Computed values

Crystal	Case	Functional	Remark	CBM depth below vacuum [eV]
magnesium iodide	freestanding sheet, bilayer, parallel stacking, I above subsurface I	HSE06	-	2.45
BiSbTe3	sheet, two layers, turned 180°, Te over Te	HSE06	doubtful	4.13
MoSTe	freestanding sheet	HSEsol	doubtful	3.24
BiSbSe2Te	sheet	r2SCAN+D3(BJ)	-	4.65